Computed values

r²SCAN run on Zr4SeS7 (No. 160) finished: density = 3.823 g/cm³, mean distance to the nearest neighbour = 2.580 Å, lattice constant a = 7.456 Å, lattice constant c = 18.09 Å, mean distance from S to its 3 nearest neighbours = 2.571 Å, mean distance from Se to its 3 nearest neighbours = 2.700 Å
GGA-PBEsol run on FeCoB2 (Amm2) finished: density = 7.422 g/cm³, mean distance to the nearest neighbour = 1.957 Å, mean distance from Fe to its 7 nearest neighbours = 2.099 Å, mean distance from Co to its 7 nearest neighbours = 2.096 Å
r²SCAN run on HfZrTiNi (No. 139) finished: density = 8.762 g/cm³, mean distance to the nearest neighbour = 2.807 Å, lattice constant a = 4.447 Å, lattice constant c = 14.42 Å, mean distance from Hf to its 13 nearest neighbours = 2.981 Å, mean distance from Zr to its 13 nearest neighbours = 2.981 Å
r²SCAN run on BaSrFe2Rh2P4 (No. 21) finished: density = 6.054 g/cm³, mean distance to the nearest neighbour = 2.475 Å, lattice constant a = 5.469 Å, lattice constant b = 12.22 Å, lattice constant c = 5.469 Å, mean distance from Ba to its 22 nearest neighbours = 3.608 Å
r²SCAN run on In3AlGa2Sb6 (No. 157) finished: density = 5.353 g/cm³, mean distance to the nearest neighbour = 2.710 Å, lattice constant a = 7.751 Å, lattice constant c = 7.401 Å, mean distance from Ga to its 4 nearest neighbours = 2.701 Å, mean distance from Al to its 4 nearest neighbours = 2.715 Å
GGA-PBEsol run on KVHFCl2 (Pmmm) finished: density = 2.684 g/cm³, mean distance to the nearest neighbour = 2.228 Å, mean distance from F to its 2 nearest neighbours = 1.904 Å, mean distance from H to its 2 nearest neighbours = 1.823 Å
GGA-PBEsol run on Pb3ZnSTe2Se (Pm) finished: density = 7.408 g/cm³, mean distance to the nearest neighbour = 2.691 Å, lattice constant a = 7.388 Å, lattice constant b = 4.354 Å, lattice constant c = 7.563 Å, β of the conventional cell = 104.0 °
GGA-PBEsol run on MnNb5Ge2 (No. 115) finished: density = 8.783 g/cm³, mean distance to the nearest neighbour = 2.567 Å, lattice constant a = 5.029 Å, lattice constant c = 4.969 Å, mean distance from Mn to its 14 nearest neighbours = 2.909 Å, mean distance from Nb to its 14 nearest neighbours = 2.911 Å